Calculated properties

Calculations on Ru₂HfSi in Fm3̄m with r²SCAN yield a density of 11.69 g/cm³ and a cohesive energy of 6.75 eV/atom.